Calculated properties

Compound & Symmetry & Method & 1D u_rms(Cs) at 298 K [Å] & 1D u_rms(Ag) at 298 K [Å] & 1D u_rms(Pr) at 298 K [Å] & 1D u_rms(Te) at 298 K [Å] \\
\hline
orthorhombic cesium praseodymium silver telluride CsPr2Ag3Te5 & #63 & r2SCAN+rVV10 & 0.140 & 0.149 & 0.109 & 0.110 \\